Computed values

Within r2SCAN, NbO5Ti2 (C2/m, No. 12) is found to have a formation energy of -3.0 eV/atom. Within r2SCAN, CuNa3O2 (P42/mnm, No. 136) is found to have a bulk modulus of 45 GPa.